At the r2SCAN+rVV10 level, a slab model of the orthorhombic Pca21 Hf0.5Zr0.5O2 (010) surface (free-standing, 2 cation layers) (polar axis c, Hf and Zr in alternate planes, with 2 H2O taken up on each face per 27 Å² cell) (remark: not checked against measurements; sensitive to the arrangement of H) shows an abs(E_vac(top face) − E_vac(bottom face)) of 0.00 eV. According to LDA on r2SCAN+rVV10 geometries, a freestanding HfO2 membrane with (100) faces and 6 cation layers, derived from the antipolar orthorhombic Pbca polymorph (indexed on a 10.0 × 5.2 × 5.0 Å cell, with 3 H2O taken up on each face per 26 Å² cell) (remark: not checked against measurements; some molecules are loosely bound and turn easily; sensitive to the arrangement of H) has an abs(E_vac(top face) − E_vac(bottom face)) of 0.00 eV. At the r2SCAN on r2SCAN+rVV10 geometries level, a free-standing (111) film of 5 cation layers cut from monoclinic (P21/c) ZrO2 (with 2 H2O taken up on each face per 49 Å² cell) (remark: not checked against measurements; sensitive to the arrangement of H) shows an abs(E_vac(top face) − E_vac(bottom face)) of 0.00 eV. At the r2SCAN on r2SCAN+rVV10 geometries level, a free-standing (100) film of 6 cation layers cut from rutile (P42/mnm) TiO2 (2×2 cell, with 3 H2O taken up on each face per 54 Å² cell) (remark: not checked against measurements; sensitive to the arrangement of H) shows an abs(E_vac(top face) − E_vac(bottom face)) of 0.00 eV.